Ni₂V₂Se₃S₃ (Pm) was studied in r²SCAN (remark: doubtful: the result may have an error that comes from the set-up or the analysis), where its average distance from the Ni site to the atoms in its nearest-neighbour shell equals 2.432 angstrom. Ni₄FeGa₅ (P4/mmm) was studied in r²SCAN (remark: doubtful: the result may have an error that comes from the set-up or the analysis), where its average distance from the Ni site to the atoms in its nearest-neighbour shell equals 2.597 angstrom. Y₄Ni₄Ga (C2/m) was studied in r²SCAN, where its average distance from the Ni site to the atoms in its nearest-neighbour shell equals 2.721 angstrom.